a fit to the RPA's screening (on r2SCAN's bands) run on berndtite (tin disulfide) [P-3m1] finished: inverse screening radius = 1.27 Å⁻¹
a fit to the RPA's screening (on r2SCAN's bands) run on Ca3CdZnAs2S2 [R3m] finished: inverse screening radius = 1.24 Å⁻¹
a fit to the RPA's screening (on r2SCAN's bands) run on W3TeS5 [C2/m] finished: inverse screening radius = 1.36 Å⁻¹
a fit to the RPA's screening (on r2SCAN's bands) run on As2 Cd2 S2 Sr3 [R-3m] finished: inverse screening radius = 1.22 Å⁻¹
a fit to the RPA's screening (on r2SCAN's bands) run on Ga2 Mg1 Te4 [I-4] finished: inverse screening radius = 1.13 Å⁻¹
a fit to the RPA's screening (on r2SCAN's bands) run on As3 B14 P11 [P3m1] finished: inverse screening radius = 1.39 Å⁻¹
a fit to the RPA's screening (on r2SCAN's bands) run on Mg2 Se3 Sr1 [P-3m1] finished: inverse screening radius = 1.22 Å⁻¹
a fit to the RPA's screening (on r2SCAN's bands) run on Al2Te3 (aluminum telluride) [Cc] finished: inverse screening radius = 1.14 Å⁻¹
a fit to the RPA's screening (on r2SCAN's bands) run on Ca2 O8 Te1 W1 [I-4] finished: inverse screening radius = 1.42 Å⁻¹
a fit to the RPA's screening (on r2SCAN's bands) run on AlAsO4 (aluminum arsenate) [Cmmm] finished: inverse screening radius = 1.51 Å⁻¹
a fit to the RPA's screening (on r2SCAN's bands) run on CaMg2Se3 [P-3m1] finished: inverse screening radius = 1.23 Å⁻¹
a fit to the RPA's screening (on r2SCAN's bands) run on Al2 In1 O6 Y1 [Pmc2_1] finished: inverse screening radius = 1.48 Å⁻¹
a fit to the RPA's screening (on r2SCAN's bands) run on HfSn3O8 [P2] finished: inverse screening radius = 1.46 Å⁻¹
a fit to the RPA's screening (on r2SCAN's bands) run on Al2 Cu1 Li1 S4 [P2_1] finished: inverse screening radius = 1.25 Å⁻¹
a fit to the RPA's screening (on r2SCAN's bands) run on zinc-blende GaAs [F-43m] finished: inverse screening radius = 1.20 Å⁻¹
a fit to the RPA's screening (on r2SCAN's bands) run on fergusonite lutetium niobate [C2/c] finished: inverse screening radius = 1.49 Å⁻¹
a fit to the RPA's screening (on r2SCAN's bands) run on rock-salt calcium polonide finished: inverse screening radius = 1.15 Å⁻¹
a fit to the RPA's screening (on r2SCAN's bands) run on BiB3O6 (bismuth triborate) [C2] finished: inverse screening radius = 1.40 Å⁻¹
a fit to the RPA's screening (on r2SCAN's bands) run on Be3 Po4 Zn1 [P3m1] finished: inverse screening radius = 1.17 Å⁻¹
a fit to the RPA's screening (on r2SCAN's bands) run on CsNdS2 [R-3m] finished: inverse screening radius = 1.22 Å⁻¹
a fit to the RPA's screening (on r2SCAN's bands) run on Dy2Hf2O7 [Fd-3m] finished: inverse screening radius = 1.43 Å⁻¹
a fit to the RPA's screening (on r2SCAN's bands) run on B2 Ca1 O8 Si2 [Pnma] finished: inverse screening radius = 1.44 Å⁻¹
a fit to the RPA's screening (on r2SCAN's bands) run on chalcopyrite MgSnAs2 [I-42d] finished: inverse screening radius = 1.13 Å⁻¹
a fit to the RPA's screening (on r2SCAN's bands) run on Al2 Ir4 Sb3 Ta3 [Fmm2] finished: inverse screening radius = 1.39 Å⁻¹
a fit to the RPA's screening (on r2SCAN's bands) run on Mg3 S4 Zr1 [P6_3/mmc] finished: inverse screening radius = 1.28 Å⁻¹
a fit to the RPA's screening (on r2SCAN's bands) run on Ba2 H3 Lu1 O2 [Cccm] finished: inverse screening radius = 1.30 Å⁻¹
a fit to the RPA's screening (on r2SCAN's bands) run on Al1 Ge1 Li1 Te4 [I-4] finished: inverse screening radius = 1.12 Å⁻¹
a fit to the RPA's screening (on r2SCAN's bands) run on CsNbSBr4 [C2] finished: inverse screening radius = 1.19 Å⁻¹
a fit to the RPA's screening (on r2SCAN's bands) run on O5 P1 Sb1 [P4/n] finished: inverse screening radius = 1.45 Å⁻¹
a fit to the RPA's screening (on r2SCAN's bands) run on Al1 As3 In2 [Cmc2_1] finished: inverse screening radius = 1.16 Å⁻¹
a fit to the RPA's screening (on r2SCAN's bands) run on CuAlTe2 (copper aluminum ditelluride) [I-42d] finished: inverse screening radius = 1.17 Å⁻¹
a fit to the RPA's screening (on r2SCAN's bands) run on luzonite-type InGa3As4 finished: inverse screening radius = 1.18 Å⁻¹